Y₃Rh₃In₂Sn (Amm2, orthorhombic) by r²SCAN => average net Bader charge per Y atom 1.67 e, average net Bader charge per Rh atom -1.52 e, average net Bader charge per In atom -0.12 e, average net Bader charge per Sn atom -0.19 e
C₄H₄N₄Cl₂ (P2₁/c, monoclinic) by r2SCAN+rVV10 => average net Bader charge per C atom 0.94 e, average net Bader charge per H atom 0.46 e, average net Bader charge per N atom -1.29 e, average net Bader charge per Cl atom -0.23 e
Fr2KPuBr6 (Fm-3m) by r2SCAN+U => average net Bader charge per Fr atom 0.90 e, average net Bader charge per K atom 0.83 e, average net Bader charge per Pu atom 1.94 e, average net Bader charge per Br atom -0.76 e
Tl2MnGeBr6 (R-3) by r2SCAN+U+rVV10 => average net Bader charge per Tl atom 0.74 e, average net Bader charge per Mn atom 1.35 e, average net Bader charge per Ge atom 1.04 e, average net Bader charge per Br atom -0.64 e
Pd₆CuZn (P4/mmm, tetragonal) by r²SCAN => average net Bader charge per Pd atom -0.15 e, average net Bader charge per Cu atom 0.32 e, average net Bader charge per Zn atom 0.59 e
PtF₅ (C2/c, monoclinic) by r2SCAN+rVV10 => average net Bader charge per Pt atom 2.30 e, average net Bader charge per F atom -0.46 e
CaSnN₂ (Pna2₁, orthorhombic) by r²SCAN => average net Bader charge per Ca atom 1.50 e, average net Bader charge per Sn atom 1.95 e, average net Bader charge per N atom -1.73 e
Ba₃Sr₄Ag₄ (Immm, orthorhombic) by r²SCAN => average net Bader charge per Ba atom 1.02 e, average net Bader charge per Sr atom 1.01 e, average net Bader charge per Ag atom -1.78 e
WMo₂ (C2/m, monoclinic) by r²SCAN => average net Bader charge per W atom -0.10 e, average net Bader charge per Mo atom 0.05 e
Li₂SrTa₂O₇ (I4/mmm, tetragonal) by r²SCAN => average net Bader charge per Li atom 0.91 e, average net Bader charge per Sr atom 1.64 e, average net Bader charge per Ta atom 3.03 e, average net Bader charge per O atom -1.36 e
MgMnPd₂ (P4/mmm, tetragonal) by r²SCAN => average net Bader charge per Mg atom 1.59 e, average net Bader charge per Mn atom 0.72 e, average net Bader charge per Pd atom -1.16 e
La₆RhSe₃S₂ (C2/m, monoclinic) by r2SCAN+rVV10 => average net Bader charge per La atom 1.55 e, average net Bader charge per Rh atom -1.85 e, average net Bader charge per Se atom -1.44 e, average net Bader charge per S atom -1.56 e
La₃RhPd₂In₃ (P6̄2m, hexagonal) by r²SCAN => average net Bader charge per La atom 1.43 e, average net Bader charge per Rh atom -1.22 e, average net Bader charge per Pd atom -1.31 e, average net Bader charge per In atom -0.15 e
TaRuRhAl (F4̄3m, cubic) by r²SCAN => average net Bader charge per Ta atom 1.41 e, average net Bader charge per Ru atom -1.64 e, average net Bader charge per Rh atom -1.56 e, average net Bader charge per Al atom 1.78 e
Hf₃CuAl₃Si₂ (P6̄2m, hexagonal) by r²SCAN => average net Bader charge per Hf atom 1.33 e, average net Bader charge per Cu atom -2.75 e, average net Bader charge per Al atom 1.27 e, average net Bader charge per Si atom -2.54 e
BiSnIrO6 (P-31c) by r²SCAN => average net Bader charge per Bi atom 2.10 e, average net Bader charge per Sn atom 2.53 e, average net Bader charge per Ir atom 2.03 e, average net Bader charge per O atom -1.11 e
K₃NaNp₃Se₈ (R3̄m, rhombohedral) by r2SCAN+rVV10 => average net Bader charge per K atom 0.81 e, average net Bader charge per Na atom 0.85 e, average net Bader charge per Np atom 1.91 e, average net Bader charge per Se atom -1.13 e
Sc₂Co₅InB₂ (P4/mbm, tetragonal) by r²SCAN => average net Bader charge per Sc atom 1.55 e, average net Bader charge per Co atom -0.41 e, average net Bader charge per In atom 0.06 e, average net Bader charge per B atom -0.55 e
Ba₃In₃Ga (C2/m, monoclinic) by r²SCAN => average net Bader charge per Ba atom 1.15 e, average net Bader charge per In atom -0.91 e, average net Bader charge per Ga atom -0.74 e
CaPt₂Al₃ (C2/m, monoclinic) by r²SCAN => average net Bader charge per Ca atom 1.44 e, average net Bader charge per Pt atom -3.44 e, average net Bader charge per Al atom 1.81 e
LiGaAs₂O₇ (C2, monoclinic) by r²SCAN => average net Bader charge per Li atom 0.92 e, average net Bader charge per Ga atom 2.12 e, average net Bader charge per As atom 2.89 e, average net Bader charge per O atom -1.26 e
Nd₂V₂O₄(SeO₃)₄·H₂O (C2/c, monoclinic) by r²SCAN => average net Bader charge per Nd atom 2.34 e, average net Bader charge per V atom 2.28 e, average net Bader charge per H atom 0.62 e, average net Bader charge per Se atom 2.12 e, average net Bader charge per O atom -1.12 e
Gd₄C₂Cl₃ (Pnma, orthorhombic) by r²SCAN => average net Bader charge per Gd atom 1.68 e, average net Bader charge per C atom -2.16 e, average net Bader charge per Cl atom -0.79 e
C₇H₇BO₃ (Cc, monoclinic) by r2SCAN+rVV10 => average net Bader charge per C atom 0.02 e, average net Bader charge per H atom 0.24 e, average net Bader charge per B atom 2.30 e, average net Bader charge per O atom -1.37 e
Zr2AuAl2 (C2/m) by r²SCAN => average net Bader charge per Zr atom 1.33 e, average net Bader charge per Au atom -2.85 e, average net Bader charge per Al atom 0.10 e
Y₆CuSe₃S₂ (C2/m, monoclinic) by r²SCAN => average net Bader charge per Y atom 1.71 e, average net Bader charge per Cu atom -2.30 e, average net Bader charge per Se atom -1.55 e, average net Bader charge per S atom -1.66 e
Sr2MgPd2Zn (Ibam) by r²SCAN => average net Bader charge per Sr atom 1.28 e, average net Bader charge per Mg atom 1.42 e, average net Bader charge per Pd atom -1.99 e, average net Bader charge per Zn atom 0.00 e
Pd₁₂GaBi₃ (P4/mmm, tetragonal) by r²SCAN => average net Bader charge per Pd atom -0.22 e, average net Bader charge per Ga atom 0.66 e, average net Bader charge per Bi atom 0.68 e
Cs2PtBr2F4 (I4/mmm) by r2SCAN+rVV10 => average net Bader charge per Cs atom 0.90 e, average net Bader charge per Pt atom 1.53 e, average net Bader charge per Br atom -0.36 e, average net Bader charge per F atom -0.65 e
Ti3Si (Pmmn) by r²SCAN => average net Bader charge per Ti atom 0.67 e, average net Bader charge per Si atom -2.01 e
La8GeP3Te4 (R-3m) by r2SCAN+rVV10 => average net Bader charge per La atom 1.60 e, average net Bader charge per Ge atom -1.90 e, average net Bader charge per P atom -1.85 e, average net Bader charge per Te atom -1.33 e
LaPt₂CuZn (I4̄m2, tetragonal) by r²SCAN => average net Bader charge per La atom 1.69 e, average net Bader charge per Pt atom -1.12 e, average net Bader charge per Cu atom 0.13 e, average net Bader charge per Zn atom 0.42 e